When SrGa$_2$P$_2$ [No. 10] is calculated with r²SCAN shifted to the HSE06 gap, the calculated onset above band gap is 0.78 eV, the onset of direct absorption at 10 per μm is 2.54 eV, the direct absorption at 589 nm is 2.9 per μm and the efficiency of an ideal solar cell 0.5 μm thick by direct absorption is 15.4 %.
When Ca$_2$Cu$_2$ThS$_5$ [No. 12] is calculated with r²SCAN shifted to the HSE06 gap, the calculated onset above band gap is 0.19 eV, the onset of direct absorption at 10 per μm is 3.31 eV, the direct absorption at 589 nm is 1.7 per μm and the efficiency of an ideal solar cell 0.5 μm thick by direct absorption is 19.9 %.
We ran r²SCAN+rVV10 shifted to the HSE06 gap on Tl2MnGeSe4 [I-42m] and found that its calculated onset above band gap is 0.70 eV, its onset of direct absorption at 10 per μm is 2.29 eV, its direct absorption at 589 nm is 6.0 per μm and its efficiency of an ideal solar cell 0.5 μm thick by direct absorption is 15.9 %.
We ran r²SCAN+rVV10 shifted to the HSE06 gap on PbSbS$_2$Cl [No. 11] and found that its calculated onset above band gap is 0.18 eV, its onset of direct absorption at 10 per μm is 2.25 eV, its direct absorption at 589 nm is 0.00 per μm and its efficiency of an ideal solar cell 0.5 μm thick by direct absorption is 17.2 %.
When Zn$_2$AlCr$_3$S$_8$ [No. 166] is calculated with r²SCAN shifted to the HSE06 gap, the calculated onset above band gap is 0.24 eV, the onset of direct absorption at 10 per μm is 2.89 eV, the direct absorption at 589 nm is 0.00 per μm and the efficiency of an ideal solar cell 0.5 μm thick by direct absorption is 7.9 %.
We ran r²SCAN+rVV10 shifted to the HSE06 gap on TlYP$_2$Se$_6$ [No. 4] and found that its calculated onset above band gap is 0.34 eV, its onset of direct absorption at 10 per μm is 2.87 eV, its direct absorption at 589 nm is 0.00 per μm and its efficiency of an ideal solar cell 0.5 μm thick by direct absorption is 11.9 %.
When CoSc$_7$I$_{12}$ [No. 148] is calculated with r²SCAN+rVV10 shifted to the HSE06 gap, the calculated onset above band gap is 0.07 eV, the onset of direct absorption at 10 per μm is 0.98 eV, the direct absorption at 589 nm is 14 per μm and the efficiency of an ideal solar cell 0.5 μm thick by direct absorption is 17.0 %.
When Na2WF6 [P42/mnm] is calculated with r²SCAN+U shifted to the HSE06 gap, the calculated onset above band gap is 3.95 eV, the onset of direct absorption at 10 per μm is 6.27 eV, the direct absorption at 589 nm is 0.00 per μm and the efficiency of an ideal solar cell 0.5 μm thick by direct absorption is 0.5 %.
We ran r²SCAN+rVV10 shifted to the HSE06 gap on orthorhombic cesium lead tribromide and found that its calculated onset above band gap is 0.09 eV, its onset of direct absorption at 10 per μm is 3.40 eV, its direct absorption at 589 nm is 0.00 per μm and its efficiency of an ideal solar cell 0.5 μm thick by direct absorption is 8.2 %.
We ran r²SCAN shifted to the HSE06 gap on Ac$_3$PdO$_6$ [No. 2] and found that its calculated onset above band gap is 0.01 eV, its onset of direct absorption at 10 per μm is 1.43 eV and its efficiency of an ideal solar cell 0.5 μm thick by direct absorption is 32.4 %.
We ran r²SCAN shifted to the HSE06 gap on NaInSe$_2$ [No. 166] and found that its calculated onset above band gap is 0.55 eV, its onset of direct absorption at 10 per μm is 3.24 eV, its direct absorption at 589 nm is 0.00 per μm and its efficiency of an ideal solar cell 0.5 μm thick by direct absorption is 11.5 %.
We ran r²SCAN shifted to the HSE06 gap on BaMn$_2$O$_4$(O$_2$)$_2$ [No. 70] and found that its calculated onset above band gap is 0.05 eV, its onset of direct absorption at 10 per μm is 2.41 eV, its direct absorption at 589 nm is 0.00 per μm and its efficiency of an ideal solar cell 0.5 μm thick by direct absorption is 15.8 %.
We ran r²SCAN+rVV10 shifted to the HSE06 gap on FrFeTe$_2$ [No. 71] and found that its calculated onset above band gap is 0.35 eV, its onset of direct absorption at 10 per μm is 1.96 eV, its direct absorption at 589 nm is 26 per μm and its efficiency of an ideal solar cell 0.5 μm thick by direct absorption is 21.4 %.
When SrIrSiO6 [P312] is calculated with r²SCAN shifted to the HSE06 gap, the calculated onset above band gap is 0.04 eV, the onset of direct absorption at 10 per μm is 2.13 eV and the efficiency of an ideal solar cell 0.5 μm thick by direct absorption is 27.5 %.
When Cs$_3$KCd$_2$Sn$_2$ [No. 6] is calculated with r²SCAN shifted to the HSE06 gap, the calculated onset above band gap is 0.07 eV, the onset of direct absorption at 10 per μm is 1.54 eV, the direct absorption at 589 nm is 39 per μm and the efficiency of an ideal solar cell 0.5 μm thick by direct absorption is 19.7 %.
We ran r²SCAN shifted to the HSE06 gap on Cs$_3$SrPu$_2$O$_9$ [No. 8] and found that its calculated onset above band gap is 0.04 eV, its onset of direct absorption at 10 per μm is 3.54 eV, its direct absorption at 589 nm is 0.00 per μm and its efficiency of an ideal solar cell 0.5 μm thick by direct absorption is 12.5 %.